Computed values

Task: estimate the RPBE//rev-vdW-DF2 result for SiCl4* → SiCl3* + Cl* on Si-terminated TaSi2(10-12) with 11.8 Si/nm² preadsorbed (1.53 nm² cell) (remark: DFT didn't follow the whole path).
Answer: Ea,app (from the gas-phase reactant) 0.92 eV

Q: What does HISS give for H_i in 2H-molybdenum disulphide (net spin 0 μB at charge +1 and 1 μB at charge 0) (remark: this method missed its lab check)?
A: The ε(+1/0) − Ev is 0.92 eV and the Ec − ε(+1/0) is 0.41 eV.

Q: What does optB88-vdW//rev-vdW-DF2 give for the reaction Pt(MeCp)(CH3)3* + O* → Pt(cyclo[C(CH2)CHCHCHCH])(CH3)3* + OH* on Pt(111) (remark: the same calculation in rev-vdW-DF2 missed its lab check)?
A: The activation barrier from reactants adsorbed at infinite separation is 0.78 eV.

Task: estimate the r2SCAN meta-GGA result for Hf diffusion along the (11-21)[1-100] symmetric tilt grain boundary in hcp Ru (remark: this method missed its lab check).
Answer: total activation energy for diffusion along [1-100] 3.25 eV, total activation energy for diffusion along [11-2-6] 3.25 eV, change in diffusion activation energy from bulk to boundary (direction of lowest activation energy) -1.61 eV and activation energy of the triple product sδD_gb minus that of bulk diffusion (easiest direction) -2.11 eV

Task: estimate the GGA-PBEsol result for MoB-type tungsten monoboride (remark: not checked against measurements).
Answer: ballistic-limit conductance per cross-sectional area, current crossing the (001) plane 0.579 ×10¹⁵ S/m², ballistic-limit conductance per cross-sectional area, current crossing the (100) plane 0.786 ×10¹⁵ S/m², ballistic-limit conductance per cross-sectional area, current crossing the (110) plane 0.756 ×10¹⁵ S/m², ballistic-limit conductance per cross-sectional area, current crossing the (101) plane 0.782 ×10¹⁵ S/m², ballistic-limit conductance per cross-sectional area, current crossing the (111) plane 0.755 ×10¹⁵ S/m² and direction-averaged specific Sharvin conductance 0.722 ×10¹⁵ S/m²

Q: What does HSE06 ΔSCF on r²SCAN+rVV10 geometries give for a surface Hf atom (bonded to 6 O, and to Se of the adsorbate; 1.8 Å below the adsorbate-free surface's top heavy atom) beside intact adsorbed H2Se on hydroxylated (-111) surface of monoclinic HfO2 with 2.3 terminal and 2.3 bridging OH groups per nm² (coverage 0.76 per nm²) (remark: its lab check passed, but had no case like this; at best metastable, as a reacted form is lower; less sure for a transition metal in a compound)?
A: The ΔBE(Hf 4f7/2) vs. the substrate peak is 0.14 eV.

Q: What does HSE06 hybrid DFT give for Cu_Hf in zircon-type hafnium orthosilicate (charge -2, spin 1/2, about C2v symmetry)?
A: The N↑ − N↓ summed over all Cu atoms is 0.85 electrons, the N↑ − N↓ summed over all Hf atoms is 0.00 electrons, the N↑ − N↓ summed over all O atoms is 0.14 electrons and the N↑ − N↓ summed over all Si atoms is 0.01 electrons.

Task: estimate the ωB97X-D3(BJ) result for the gas-phase protolysis TiHCpCl2 + H2 → TiH2CpCl + HCl.
Answer: Ti–H internuclear separation for the new bond in the first-listed product 1.68 angstrom, Mayer bond order between the newly bonded Ti and H atoms in the first product 0.94, Hirshfeld partial charge on the Ti atom of the first product 0.34 e, H–Cl internuclear separation for the new bond in the second-listed product 1.28 angstrom and H–Cl Mayer bond order in the second product (new bond) 0.99

Task: estimate the r²SCAN ΔSCF result for the F_i–S_Ge pair in germanium-I (at the measured lattice, charge +1, atom: Ge with 1 F at 1.90 Å and 3 Ge at 2.46 Å, 1.9 Å from the defect) (remark: such values missed their lab check; one k-point can split like atoms by about 0.3 eV).
Answer: Ge 2p core-level shift relative to the perfect crystal 0.69 eV, initial-state Ge 2p binding-energy shift with respect to the pristine crystal 0.43 eV and final-state contribution to the Ge 2p core-level shift relative to the perfect crystal 0.26 eV

Task: estimate the LAK ΔSCF on r²SCAN geometries result for an O atom (of a hydroxyl; neighbours In at 2.16 Å (which has 6 O), In at 2.24 Å (4 O); H at 0.973 Å; 0.97 Å from the defect) at interstitial H (charge -1; as a hydroxyl; nearest metals In at 2.5 Å, Ga at 2.7 Å, In at 2.8 Å, In at 2.8 Å and In at 3.1 Å) in a-InGaO (In:Ga = 3:1) (remark: a learned potential made the glass; metals trap two of the electrons, and in HSE06 such forms are almost never as stable as charge +1; without the cell's charged background, about 0.2 eV higher per unit of positive charge).
Answer: ΔEB(O 1s) with respect to the pristine-film O average 0.84 eV

Task: estimate the r²SCAN with HSE06 band edges result for vanadium (V, which isn't a vacancy) on Ga's site in alpha-Ga2O3 (R-3c) (remark: less sure for a partly filled d or f shell; the host's gap may be too narrow; this method missed its lab check).
Answer: ε(+2/+1) − Ev 2.25 eV, Ec − ε(+2/+1) 2.38 eV, ε(+1/0) − Ev 3.00 eV and Ec − ε(+1/0) 1.64 eV

Q: What does harmonic transition-state theory on rev-vdW-DF2 give for the reaction Co(iPr-amd)2* → Co(CH3CH(CH3)NC(CH2)NCH(CH3)CH3)(iPr-amd)* + H* on Si-terminated CoSi2(111) precovered with 6.1 H per nm² (1.49 nm² cell, iPr-amd: N,N'-diisopropylacetamidinate) (remark: this method missed its lab check on clean surfaces' barriers; any barrier to entering the layer is left out; may be too fast, as any rise to the separated fragments isn't counted)?
A: The decadic logarithm of the reactive sticking coefficient at 300 °C in the absence of blocking by the layer is -0.1.

Q: What does r2SCAN meta-GGA give for Si_P substitutional defect at a 90° Shockley partial with P core in indium(III) phosphide (InP) (F-43m) (Burgers vector 1/6⟨112⟩, line along ⟨110⟩, glide plane (111), core structure: glide set, with the double-period reconstruction, one defect per 16.7 Å of line) (remark: this method missed its lab check in Si; includes the potential of a charged line, which depends on the cell)?
A: The defect–dislocation binding energy at EF = EV + 0.49 eV, positive for attraction is 1.08 eV and the defect–dislocation binding energy at EF = EV + 1.03 eV, positive for attraction is 1.08 eV.

Q: What does GGA-PBEsol give for strontium fluoride (SrF2) (Fm-3m) (fluorite-type structure, in tension along [100], other stresses relaxed)?
A: The true tensile stress at 1% strain is 0.98 GPa, the true tensile stress at 2.5% strain is 2.49 GPa, the true tensile stress at 5% strain is 4.97 GPa, the true tensile stress at 7.5% strain is 7.44 GPa, the true tensile stress at 10% strain is 9.92 GPa and the true tensile stress at 12.5% strain is 12.4 GPa.

Q: What does RPBE give for bulk diffusion of B in Cu (remark: the same calculation in r2SCAN missed its lab check)?
A: The relative energy of substitutional B, referenced to the most stable B state there is 0.42 eV and the ΔE(B_i) relative to the most stable B state there is 0.00 eV.

Q: What does r²SCAN+rVV10 give for the reaction OH* + N2H4 → NHNH2* + H2O (surface group's replacement) on hydroxylated α-Al2O3(0001), with 15.3 bridging OH per nm² (1.37 nm² cell) (remark: the product isn't quite the equation's)?
A: The calculated E_LUMO − E_HOMO of the thin slab after the step (surface states counted, any volatile product removed) is 4.27 eV.